PBE+D3(BJ) predicts that the (11-20) surface of InGa2Al2Sb5 (space group R3m) (4.4 Å film) (remark: doubtful: it includes the strain energy of another functional's geometry) has a surface formation energy of 0.55 J m-2.